First-principles data

- Heusler LiAg₂In: r2SCAN (remark: not checked against measurements) product of bulk resistivity and electron mean free path, ρ₀λ, for constant mean free path 9.53 ×10⁻¹⁶ Ω m²
- Sr3Tl5 (space group Cmcm), r2SCAN structure, axes b < a < c: PBEsol ρλ along the a axis at constant λ 31.5 ×10⁻¹⁶ Ω m², ρλ along the b axis at constant λ 32.0 ×10⁻¹⁶ Ω m², resistivity–mean free path product for transport along c, constant-λ approximation 24.6 ×10⁻¹⁶ Ω m², ρ0λ from the directionally averaged conductivity in the constant-mean-free-path approximation 28.9 ×10⁻¹⁶ Ω m²